body-centered cubic columbium; hybrid DFT (HSE06); electronic density of states near the Fermi level (within about 0.4 eV): 1.212 states/eV per atom
W₄Mo₃TaB₄ (space group #38); DFT (PBEsol); cell volume per atom: 12.2 Å^3/atom
AlFe₂(001) surface (space group #141), 22.3 Å slab; hybrid DFT (HSE06); calculated band gap: 0.00 eV
Fe4Ir3Ni (space group C2/m); DFT (r2SCAN) (remark: not the ground state); electronic density of states near the Fermi level (within about 0.4 eV): 1.060 states/eV per atom; spin polarization near the Fermi level: -2.73 %; maximum site-projected spin moment: 2.837 Bohr magnetons
Ta₄GeSi(101) surface (space group #124), 7.9 Å slab; rev-vdW-DF2 (remark: doubtful: it includes the strain energy of another functional's geometry); surface energy: 2.56 J/m^2
NbTaPtTe₆ (space group #8); DFT (r2SCAN); electronic density of states near the Fermi level (within about 0.4 eV): 0.268 states/eV per atom
NaCsTe(100) surface (space group #129), 5.2 Å slab; DFT (r2SCAN); calculated band gap: 2.19 eV
MoVTa₄C₄ (space group #2), W-for-Ta substitution (site 2 of 2), substitution level 1/12; PET-OMAD-S (machine-learned potential); substitution energy: 0.88 eV
BaRh2In5 (space group Immm), (010) surface, 19.5 Å film; r2SCAN+SOC; electronic density of states near the Fermi level (within about 0.2 eV): 0.509 states/eV per atom
double perovskite PtNiLa₂O₆(010) surface, 11.3 Å slab; DFT (r2SCAN); ionisation energy: 5.49 eV
PtBi₂NiO₆ (space group #146), neutral H in an interstitial position, simulation box of 30 atoms; hybrid DFT (HSE06); calculated largest gap near EF: 1.593 eV; calculated HOMO-LUMO gap: 1.593 eV; M_tot per cell: 5 Bohr magnetons; maximum site-projected spin moment: 1.728 Bohr magnetons
CoLa₆Te₂ (space group #157), Y-for-La substitution (13-fold site), substitution level 1/18; HISS; electronic density of states near the Fermi level (within about 0.4 eV): 0.794 states/eV per atom
PtSnS₂Se₂ (space group #12); HSE06+D3; cell volume per atom: 22.5 Å^3/atom
InNiY(10-10) surface (space group #189), 19.1 Å slab; r2SCAN+rVV10; surface energy: 1.71 J/m^2
AlCo₃Y₂Ge₄ (space group #115), neutral Y vacancy, 30-atom supercell, elemental reference states; MACE-MPA-0 (machine-learned potential); energy of formation: 4.06 eV
Ni₂PdFeN (space group #123), C-for-N substitution, substitution level 1/6; PBEsol+DMFT; maximum dynamically screened moment of a d shell in the paramagnetic state: 2.531 Bohr magnetons; largest instantaneous d-shell magnetic moment: 2.766 Bohr magnetons